First-principles data

formula; system; theory; DOS near EF (about ±0.2 eV) [states/eV per atom]; avg. in-plane σ2D (tension > 0) [N/m]
IrO2; free-standing 2D crystal, strained +2% along both in-plane axes; r²SCAN; 0.913; 3.946